Simulation summary

K2InH5 in P4/mmm, #123 by r2SCAN+D3(BJ) -> mean electron effective mass 0.41 m_e
Sr2HgF6 in Immm, #71 by DFT (PBEsol) -> mean electron effective mass 0.69 m_e
BaMgH2O2At2 in Cm, #8 by r2SCAN+rVV10 -> mean electron effective mass 0.27 m_e
InB4P4Sb in I-4, #82 by DFT (PBEsol) -> mean electron effective mass 0.36 m_e
lithium azide in R-3m, #166 by SCAN+rVV10 -> mean electron effective mass 1.51 m_e
InGaAl2Sb4 in Cm, #8 by HSE06 hybrid DFT -> mean electron effective mass 0.08 m_e
RbAuF6 in R-3m by HSE06 hybrid DFT (remark: doubtful) -> mean electron effective mass 3.11 m_e
CsRb2TeF in P4/mmm by r2SCAN meta-GGA -> mean electron effective mass 0.28 m_e
B5P2As2Sb in Imm2 by mTASK -> mean electron effective mass 0.28 m_e
MnHfBr6 in R-3 by DFT (PBEsol) (remark: doubtful) -> mean electron effective mass 1.04 m_e
Al2BPAs2 in P3m1, #156 by rSCAN -> mean electron effective mass 0.17 m_e
Mo2Se3Te in P-6m2, #187 by r2SCAN+D3(BJ) -> mean electron effective mass 0.69 m_e
Si7C5 in P31m by DFT-LDA -> mean electron effective mass 0.35 m_e
Cu2MnSiSe4 in Fmm2, #42 by HSE06 hybrid DFT -> mean electron effective mass 0.24 m_e
SrCu2SiS3Se in P1 by HSE06 hybrid DFT -> mean electron effective mass 0.44 m_e
Sr4O2I3Br in Cm, #8 by r2SCAN meta-GGA -> mean electron effective mass 0.54 m_e
Na2HgBr4 in Cmmm, #65 by r2SCAN meta-GGA -> mean electron effective mass 0.43 m_e
Ge3Si11 in I-4m2, #119 by r2SCAN meta-GGA (remark: doubtful) -> mean electron effective mass 0.28 m_e
Hg2Zn4TeSSe4 in C2, #5 by r2SCAN+D4+SOC -> mean electron effective mass 0.08 m_e
BeMg3Se2Te2 in Pmm2, #25 by r2SCAN meta-GGA -> mean electron effective mass 0.24 m_e
GaAl4Sb5 in Cm, #8 by OFR2 -> mean electron effective mass 0.22 m_e
Na2LiAg3C6 in R32 by r2SCAN+D3(BJ)-ATM+SOC -> mean electron effective mass 0.40 m_e
Mg2AlIn3Se8 in R-3m, #166 by r2SCAN+D3(BJ) -> mean electron effective mass 0.35 m_e
BaMg3C4N8 in R-3m by revTPSS -> mean electron effective mass 0.56 m_e